{"formula": "PtGeS₂Se", "sg": "C2/m", "xc": "r2SCAN+rVV10", "V/N [Å^3/atom]": 22.6}